First-principles data

At the r²SCAN level, a Zn atom (bonded to 4 O; to 5 O without the defect; 2.55 Å from the defect) at an O vacancy holding two H (charge +2; as one H on metal and a hydroxyl; the missing O was bonded to 3 In and 1 Zn; nearest metals In at 2.1 Å, In at 2.1 Å, In at 2.6 Å, Zn at 2.7 Å and Ga at 3.2 Å) in amorphous InGaZnO₄ generated with a cooling rate of 3 K/ps (remark: not checked against measurements; a learned potential made the glass; without the cell's charged background, about 0.2 eV higher per unit of positive charge; with the core hole its sign may differ) shows an initial-state Zn 1s binding-energy shift (relative to its element's mean in the defect-free film) of 0.13 eV and an initial-state Zn 1s binding-energy shift (relative to the same atom without the defect) of 0.25 eV.